Simulation summary

monoclinic BeF6V2 in P21 / r2SCAN+U / calculated direct band gap 3.17 eV
monoclinic Co2S3Se in P21 / r2SCAN / cell volume per atom 15 Å³ per atom